Simulation summary

* C$_{7}$H$_{3}$ClN$_{2}$O$_{2}$ (P$\bar{1}$, triclinic), -0.8% uniaxial strain along [010]: DD-RSH-CAM computed band gap 5.78 eV
* PdMn2B (Cmcm): DFT-PBEsol (remark: not the ground state) volume 10.4 Å³/atom
* MoCr4Al (F-43m): DFT-PBEsol bulk modulus 242 GPa
* In2Ga2GeO8 (C2/m), -1% biaxial strain in the (001) plane: MACE-MPA-0 (machine-learned potential) energy relative to the unstrained cell 2.005 meV/atom, mean in-plane stress, positive in tension -2.490 GPa
* PdCaAs (P$\bar{6}$m2, hexagonal): PET-MAD-S 1.6 (machine-learned potential) shear modulus (Hill average) 22.85 GPa, Young's modulus (Hill average) 61.05 GPa, elastic constant C11 136.1 GPa, elastic constant C12 96.54 GPa, elastic constant C13 44.12 GPa, elastic constant C33 47.51 GPa
* PoBiBr (P3m1, trigonal), +3% uniaxial strain along [11-20]: optB88-vdW mean electron effective mass 0.13 m_e
* YScO4 (Cm), +1% biaxial strain in the (001) plane, other dimensions held: rSCAN mean electron effective mass 1.61 m_e
* TiSTe (I212121): DFT-r2SCAN hole mass (harmonic mean over directions) 0.618 m_e
* KAg2MnO3 (Pnma): DFT-r2SCAN computed gap between filled and empty bands at the mesh's k-points, which can be wider than the band gap (0 if under 0.1 eV) 0.00 eV
* AlTlCs$_{2}$Cl$_{6}$ (Fm$\bar{3}$m, cubic), +0.75% biaxial strain in the (111) plane: TASK (remark: doubtful) mean electron effective mass 0.49 m_e
* BiOF (R-3m), +1.5% shear strain between [1-100] and [0001]: r2SCAN+D4 (remark: doubtful) mean electron effective mass 0.53 m_e
* Al$_{2}$Ga$_{2}$AsSb$_{3}$ (Fmm2, orthorhombic): DFT-PBEsol formation energy -0.16 eV/atom
* C10H8N2S (P-1): HSE06+D3(BJ) lowest optical phonon at the zone centre (negative if imaginary) 54.25 cm⁻¹
* Cd3SnTe4 (Pm-3m), +2.25% shear strain between [110] and [001]: r2SCAN-L computed band gap 0.00 eV
* Ni$_{2}$Lu Laves phase (Fd$\bar{3}$m, cubic), on the lattice of PuNi2: AM05 net magnetic moment 0.00 μB/atom
* D1a Ni$_{4}$W, +2.4% uniaxial strain along [110], other dimensions held: DFT-r2SCAN density of states within about 0.2 eV of the Fermi level 0.881 states/eV per atom, energy relative to the unstrained cell 7.281 meV/atom, uniaxial stress, positive in tension 8.677 GPa
* VRbBr$_{6}$ (F$\bar{4}$3m, cubic): PET-OMat-S (machine-learned potential) bulk modulus 5 GPa
* Cd$_{2}$Mg$_{2}$SSe$_{2}$Te (Amm2, orthorhombic): DFT-r2SCAN hole mass (harmonic mean over directions) 0.411 m_e
* La2GeBr2 (P-3m1): HLE16 (remark: doubtful) hole mass (harmonic mean over directions) 3.049 m_e
* C10H8Br2F2Sb2Ni (P-1): DFT-HSE06 largest spin moment on one atom 1.361 μB
* KAu2PO4 (I-42m): BLYP (remark: doubtful: it includes the strain energy of another functional's geometry) formation energy -1.13 eV/atom
* strontium chloride (SrCl$_{2}$) (P6$_{3}$/mmc, hexagonal): rev-vdW-DF2 formation energy -2.57 eV/atom; vs observed: SrCl2 (cubic, Fm-3m): formation enthalpy -828.9 kJ/mol (298 K)
* Mo$_{4}$W$_{2}$Nb (C2/m, monoclinic), at 4 GPa: DFT (LDA) computed band gap 0.00 eV
* Al$_{2}$NiCo (Fm$\bar{3}$m, cubic): EAM (force field) lowest optical phonon at the zone centre (negative if imaginary) 167.4 cm⁻¹
* MoReS2Te2 (Cm): HSE03 density of states within about 0.4 eV of the Fermi level 0.180 states/eV per atom
* Cd$_{4}$SSe$_{2}$Te (P4/mmm, tetragonal): DFT-r2SCAN bulk modulus 65 GPa
* Cd$_{4}$OS$_{3}$ (Pmn2$_{1}$, orthorhombic), -3% uniaxial strain along [100]: LC-ωPBE computed smallest direct gap 6.629 eV
* Ba$_{3}$As$_{2}$Sb (P$\bar{6}$2m, hexagonal), -1.2% biaxial strain in the (10-10) plane: evGW0@PBEsol computed smallest direct gap 1.194 eV
* PdLa$_{4}$PS$_{2}$ (P2/m, monoclinic): PET-OMat-S (machine-learned potential) (remark: without LO-TO splitting) highest zone-center phonon frequency 258 cm-1
* Cu$_{2}$Cd$_{4}$S$_{5}$O (C2/m, monoclinic), at 2.5 GPa: DFT-HSE06 density of states within about 0.4 eV of the Fermi level 0.116 states/eV per atom
* Pt$_{3}$CrY$_{2}$Si$_{4}$ (P$\bar{4}$m2, tetragonal): r2SCAN+rVV10 formation energy -1.05 eV/atom
* SnGeO$_{4}$ (I$\bar{4}$, tetragonal): optPBE-vdW (remark: doubtful: it includes the strain energy of another functional's geometry) formation energy -1.55 eV/atom